Calculated properties

* low-density amorphous InGaZnO4 (4.75 g/cm³), In atom (neighbours O at 2.02, 2.11, 2.16 and 2.30 Å; H at 2.37 Å; nearest metal Zn at 2.80 Å; 2.32 Å from the defect) at an O vacancy holding one H (charge 0; as H on metal; the missing O was bonded to 3 In; nearest metals In at 2.2 Å, In at 2.3 Å, In at 2.4 Å, Zn at 3.2 Å and In at 3.7 Å): LAK on r2SCAN geometries (remark: not checked against measurements; a learned potential made the glass; it may ionize in a larger cell; the isotropic part lacks core polarization; this form is never the stable one in HSE06) isotropic ¹¹⁵In hyperfine coupling 365 MHz, principal ¹¹⁵In hyperfine value (smallest in size) 319 MHz, principal ¹¹⁵In hyperfine value (middle in size) 325 MHz, principal ¹¹⁵In hyperfine value (largest in size) 452 MHz
* anatase TiO2 (space group I41/amd), Ni(Ti) center, net spin moment: 2 μB for charge +2, 1 μB for charge +1: DD-r2SCAN + one-dimensional multiphonon theory with HSE06 coupling (remark: the same atoms are lower as another defect; the host also self-traps holes; from an extrapolated curve; such values missed their lab check badly, and real capture can be far faster) direct multiphonon capture cross-section at 300 K (hole capture at charge +1) 7.4e-17 cm²
* baddeleyite (ZrO2), As(O) center, 3-fold Zr-coordinated O site, mean distance 2.09 Å, total magnetic moment 0 μB for q = +7 and 1 μB for q = +6: HISS (remark: it has rearranged away from the named sites; one charge is never the lowest (negative U); an unsure charge correction; the carrier changes its orbital on the way; one vibration describes it poorly; from an extrapolated curve; such barriers missed their lab check, and real ones can be far lower) classical capture barrier from the configuration-coordinate curves (electron capture at charge +7) 0.02 eV
* Ir(CH3O)F5 + CH3OH → Ir(CH3O)2F4 + HF (gas-phase protonolysis): PW6B95-D3(BJ) on a saddle from the learned potential OrbMol-v2 (remark: not checked against measurements; DFT didn't confirm this saddle; strong spin-orbit coupling is left out) transition-state electronic energy relative to the separated reactants (quartet path, step 1 of 2) -5.9 kJ/mol
* hydroxylated bixbyite Y2O3(111), with 3.1 bridging OH per nm², C atom (in C6H6N; bonded to H and 2 C; C-C 1.39 to 1.40 Å) of the adsorbed product of the step OH* + aniline → NHPh* + H2O, coverage 0.52 per nm²: HSE06 ΔSCF on r2SCAN+rVV10 geometries (remark: not checked against measurements; the product may have lower forms) core-level C 1s binding-energy shift (relative to C bonded to H and 2 C in gaseous aniline, C-C 1.39 to 1.40 Å) -1.51 eV
* the reaction Rh(acac)3* → Rh(acac)2* + acac* on Rh(111) precovered with 1.3 acac per nm², 1.57 nm² cell, acac: acetylacetonate: rev-vdW-DF2 (remark: this method missed its lab check on clean surfaces' barriers; DFT didn't follow the whole path; further bonds break past the saddle) activation barrier from the adsorbed reactant 1.89 eV
* SiF3-OB(OH)2 + H3O⁺ acid hydrolysis reaction in water (Si-O cleavage, borosilicate glass cluster model), 3 extra explicit H2O, [etchant] = 1 M, associative pathway: B3LYP-D4/C-PCM (remark: this method missed its lab check; probably too high, as the hydronium must stay beside the bond) Gibbs energy rise at 25 °C (between the two points that set ωB97M-V's barrier) 52.2 kJ/mol
* Au (space group Fm-3m), free-standing 0.71 nm thick (111) film, 3 atomic layers, with 6.8 H atoms/nm² adsorbed in an ordered layer on the top face, 300 K, current along [1-21]: r2SCAN (remark: not checked against measurements; the adsorbed layer is unstable against desorbing as molecules) ballistic conductance per width (Fermi level shifted by -0.2 eV) 6.74 G₀/nm, ballistic conductance per width (Fermi level shifted by -0.1 eV) 7.20 G₀/nm, ballistic conductance per width (Fermi level shifted by +0.1 eV) 6.03 G₀/nm, ballistic conductance per width (Fermi level shifted by +0.2 eV) 5.97 G₀/nm
* oxygen vacancy (V_O) in the vicinity of the Si4O5N2/Si(001) interface, 0.3 Å into the amorphous Si4O5N2 from interface 1, total charge 0, reaction: Si-Si + H2S → Si-SH + H-Si: r2SCAN+rVV10 + transition-state theory with a kT/h prefactor (remark: one path at one site in one model; not checked against measurements) log10 of the zero-point-corrected forward rate per second (at 125 °C) -13.0, log10 of the zero-point-corrected forward rate per second (at 400 °C) -2.2, log10 of the zero-point-corrected reverse rate per second (at 125 °C) -13.8, log10 of the zero-point-corrected reverse rate per second (at 400 °C) -2.6
* an O vacancy near the interface of HfO2/SiO2 on Si0.5Ge0.5(001) strained to Si, 0.3 Å into the Si0.5Ge0.5 from interface 1, the upper (001) face of Si0.5Ge0.5 against SiO2, total charge 0, reaction: Si-Si + H2O → Si-OH + H-Si: HSE06 (remark: one path at one site in one model; the molecule starts bonded to another atom; not checked against measurements) forward barrier 3.30 eV, reaction energy (final less initial state) 1.68 eV
* gas-phase abstraction TiCpCl3 + SiCl3 → TiCpCl2 + SiCl4: ωB97X-D3(BJ) Hirshfeld charge on the Ti in the first product 0.36 e, Si-Cl distance (new bond in the second product) 2.02 Å, Si-Cl Mayer bond order (new bond in the second product) 1.25, Hirshfeld charge on the Si in the second product 0.34 e
* silicon nitride wet-etch step in which H2O cleaves the Si-N bond of the model cluster Si(NH2)3-NH2 in aqueous solution, no additional explicit waters, 1 M etchant, associative pathway: PBE0-D3(BJ)/SMD//B3LYP-D4 (remark: this method missed its lab check) Gibbs energy of the reactant complex relative to the separated reactants (25 °C) 0.3 kJ/mol, Gibbs energy of the first transition state relative to the separated reactants (Si-O forms and H transfer, 25 °C) 97.4 kJ/mol, Gibbs energy of the intermediate relative to the separated reactants (adduct, 25 °C) 2.0 kJ/mol, Gibbs energy of the second transition state relative to the separated reactants (Si-N breaks, 25 °C) 5.2 kJ/mol, Gibbs energy of the product complex relative to the separated reactants (25 °C) -42.2 kJ/mol
* TS2 (aqueous Ge–O cleavage by OH⁻, Ge(OH)3-OGe(OH)3 cluster model of GeO2), 2 further explicit waters, etchant at 1 mol/L, associative path; at this point: Ge-O breaks: ωB97M-V/SMD//B3LYP-D4 Ge-O Wiberg bond order (bond to the leaving group) 0.17, intrinsic atomic orbital charge on the central Ge 1.73 e, intrinsic atomic orbital charge on the leaving O -1.01 e
* the reactant complex of the gas-phase protolysis MoCl4 + PH3 → Mo(PH2)Cl3 + HCl, triplet: PBE0-D3(BJ)//ωB97X-D3(BJ) (remark: not checked against measurements) enthalpy at 298 K relative to the separated reactants -71.9 kJ/mol
* non-crystalline In-Ga oxide of metal composition In:Ga = 3:1, O atom (bonded to 2 In and 1 Ga; 3.01 Å from the defect) at an O vacancy with one H 2.6 Å away (charge -1; as H on metal; the missing O was bonded to 3 In; the metals nearest to the vacant site are In at 1.6 Å, In at 2.2 Å, In at 2.5 Å, In at 2.8 Å and Ga at 3.0 Å): LAK on r2SCAN geometries (remark: such values missed their lab check; a learned potential made the glass; it may ionize in a larger cell; metals trap two of the electrons, and in HSE06 such forms are almost never as stable as charge +1) quadrupole coupling C_Q of ¹⁷O 4.18 MHz
* ordered inverse spinel Zn2SnO4 (space group P4122), W(Sn) center: HSE06 distance from the W atom to its nearest neighbour, O (charge +2) 1.82 Å, displacement of the W atom from the lattice site (charge +2) 0.10 Å, distance from the W atom to its nearest neighbour, O (charge +1) 1.84 Å, displacement of the W atom from the lattice site (charge +1) 0.06 Å